DFT results

monoclinic VCa$_5$O$_6$ in C2/m / r2SCAN+SOC / V orbital moment for magnetization along [1 0 0.07]: -0.026 Bohr magnetons / m$_{orb}$(V) for M ∥ b: -0.026 Bohr magnetons
monoclinic U$_2$PaRb$_3$S$_6$ in C2/m / r2SCAN+rVV10 / formation energy: -1.7 eV/atom